First-principles data

Compound; Symmetry; Case; Functional; Remark; E_vac − E_VBM [eV]; observed
Bi2Se2Te; -; 2D slab; N12-SX; doubtful; 5.69; -
α-SnO; P4/nmm; sheet, 1 layer; LDA; -; 5.77; SnO (P4/nmm): ionisation energy = 4.65 eV (film, p-type, measured in air, photoelectron spectroscopy in air)
(1 0 0)-oriented orthorhombic ordered AlP0.4As0.2Sb0.4 surface; Imm2; 8.2-Å-thick slab; MS2; -; 5.57; -
(1 0 0)-oriented orthorhombic ZnTe surface; Pmmn; 8.6-Å-thick slab; PBEsol+U; -; 5.52; ZnTe (cubic): ionisation energy = 5.76 eV (298 K, photoelectric threshold)
Rb2VF2Br4; I4/mmm; (101) surface, 11.6 Å film; r2SCAN; -; 6.43; -
(11-20)-oriented rhombohedral Sr2AuN surface; R-3m; 3.8-Å-thick slab; vdW-DF2; -; 3.22; -
(1 0 0)-oriented tetragonal Rb2NiBr5 surface; I4mm; 7.4-Å-thick slab; PBEsol; -; 5.91; -
Cu2CoBr4; I-42m; (101) surface, 9.9 Å film; r2SCAN; -; 5.70; -
(0 1 0)-oriented monoclinic Ca2LaTaO6 surface; C2/m; 8.8-Å-thick slab; r2SCAN; doubtful: the cells may differ in a second way, such as a distortion that only some of them made, so their differences needn't come from the stated change; 6.22; -
(0 1 0)-oriented monoclinic ordered Mg0.5Cd0.5Se surface; Cm; 6.4-Å-thick slab; LDA; -; 6.00; -
(1 0 0)-oriented orthorhombic Ca2ZrO4 surface; Pbam; 14.2-Å-thick slab; r2SCAN; -; 5.93; -
ScIn2N3; P3m1; (11-20) surface, 3.5 Å film; HSE06; -; 5.03; -